Simulation summary

- SrCuGe2 in Cmcm: PBEsol volume 20.2 Å^3/atom
- ordered K0.5Na0.5CuTe in P-3m1: PBEsol volume 25.6 Å^3/atom
- ordered PbSi2.5Ge2.5 in P-1, superlattice with 2/2 periodicity: r²SCAN volume 24.1 Å^3/atom
- HfZrAl in C2/m, 2 + 2 superlattice: PBEsol volume 19.7 Å^3/atom